DFT-PBEsol predicts that Li3BiAs2Cl2 [Fmm2] (at p = 3 GPa) (remark: doubtful) has a density of states within about 0.2 eV of the Fermi level of 0.235 states/eV per atom. DFT (r2SCAN) predicts that a two-dimensional (2D) nanosheet of SnSeTe has a density of states within about 0.2 eV of the Fermi level of 0.610 states/eV per atom.